Simulation summary

NbTe2 (space group P63mc), gap: HSE06, wavelength: 365, period: 100, width: 30, height: 225 by Meep, on r²SCAN -> wire grid's extinction ratio at 365 nm 64.2 dB, wire grid's transmittance at 365 nm 46 %
Ag7Te3S (space group Cm) by Meep, on r²SCAN+rVV10 -> wire grid's extinction ratio at 365 nm 24.7 dB, wire grid's transmittance at 365 nm 67 %